Simulation summary

When FeAgCu2 (I-4m2, #119) is calculated with EAM (force field) (remark: without LO-TO splitting), the highest Γ-point phonon frequency is 226 cm^-1.
When SrZn2Au2Al2 (R-3m, #166) is calculated with PBEsol, the formation energy from the elements is -0.36 eV/atom.